1. rhombohedral GeNi4Si3 (space group R3): DFT-PBE (remark: doubtful: it includes the strain energy of another functional's geometry) formation energy -0.32 eV/atom